Simulation summary

film of tetragonal Mo2B (001) on bcc W (110) by r2SCAN+rVV10 → interfacial work of separation 6.35 J m-2, closest atomic contact across the interface 2.21 angstrom, work function of the film minus that of the substrate 0.00119 eV
orthorhombic P2O5 (100) with a tetragonal ZnSnAs2 (110) overlayer by r2SCAN+rVV10 with HSE06 band edges → valence band step from the substrate to the film 5.85 eV, conduction band step from the substrate to the film -1.11 eV
film of hexagonal ScB2 (0001) on hexagonal ZrNi3 (0001), fit 2 by r2SCAN+rVV10 → interfacial work of separation 5.63 J m-2, closest atomic contact across the interface 2.12 angstrom, work function of the film minus that of the substrate 1.20 eV
film of orthorhombic Ag3Sn (100) on rhombohedral CaCN2 (01-12) by r2SCAN+rVV10 (remark: this method failed a lab check: work of separation) → interfacial work of separation 0.615 J m-2
TaYN2 (Pnma), (012) facet by r2SCAN → work function 2.77 eV
film of cubic Ir (100) on cubic GaAs (100), fit 4 by r2SCAN+rVV10 → closest atomic contact across the interface 2.47 angstrom, interfacial dipole 0.0553 eV
film of cubic BP (110) on cubic Si (110) by r2SCAN+rVV10 → interfacial work of separation 2.81 J m-2, closest atomic contact across the interface 1.99 angstrom, interfacial dipole 0.476 eV
film of cubic BaSe (100) on orthorhombic Ca2Ge (100) by r2SCAN+rVV10 → interfacial work of separation 0.982 J m-2, closest atomic contact across the interface 2.79 angstrom, interfacial dipole -0.00365 eV
I-42d AgGaS2(110) on I-42d MgGeP2(110) by r2SCAN+rVV10 → interfacial work of separation 1.56 J m-2, closest atomic contact across the interface 2.31 angstrom, interfacial dipole 0.343 eV
Pd2V (Immm), (110) facet by r2SCAN → surface energy per unit area 1.78 J m-2
tetragonal Cu2CdSiTe4 (001) with an orthorhombic BaTiO3 (100) overlayer by r2SCAN+rVV10 with HSE06 band edges → valence band step from the substrate to the film -2.85 eV, conduction band step from the substrate to the film -0.477 eV
film of rhombohedral Bi (0001) on anti-Ruddlesden-Popper Ca4P2O (101) by r2SCAN+rVV10 (remark: this method failed a lab check: work of separation) → interfacial work of separation 0.658 J m-2
film of pyrite CoS2 (100) on fcc Pd (100) by r2SCAN+rVV10 → interfacial work of separation 2.26 J m-2, closest atomic contact across the interface 2.29 angstrom, work function of the film minus that of the substrate -0.370 eV
film of hexagonal Sr (10-11) on tetragonal Ba2CaWO6 (001) by r2SCAN+rVV10 (remark: this method failed a lab check: work of separation) → interfacial work of separation 1.72 J m-2
Pm-3m Pd3Sn(111) on P63/mmc WSe2(0001) by r2SCAN+rVV10 → closest atomic contact across the interface 2.71 angstrom, interfacial dipole 0.475 eV
film of fcc Pd (110) on CsCl-type NdCd (110), fit 2 by r2SCAN+rVV10 → interfacial work of separation 4.16 J m-2, closest atomic contact across the interface 2.73 angstrom, work function of the film minus that of the substrate 1.36 eV